Within LDA, Sn<sub>3</sub>GeSi<sub>2</sub>N<sub>8</sub> (space group #6) (remark: doubtful: it includes the strain energy of another functional's geometry) is found to have an enthalpy of formation of -0.48 eV per atom.

Fe3Co2Pt (space group P-3m1) was studied in MACE-MPA-0 (machine-learned potential), where its shear modulus (VRH average) equals 64.78 GPa, its E<sub>Hill</sub> equals 176.4 GPa, its C11 equals 347.2 GPa, its C12 equals 159.1 GPa, its C13 equals 124.9 GPa and its C33 equals 395.9 GPa.

Within PBEsol+D3(BJ), rutile GeO<sub>2</sub> (P = 12 GPa) is found to have a lowest zone-centre optic mode frequency (negative when imaginary) of 102.8 cm^-1.

Zn<sub>2</sub>SnGeO<sub>6</sub> (space group #146) was studied in MACE-MPA-0+D3(BJ) (machine-learned potential), where its lowest zone-centre optic mode frequency (negative when imaginary) equals 113.8 cm^-1.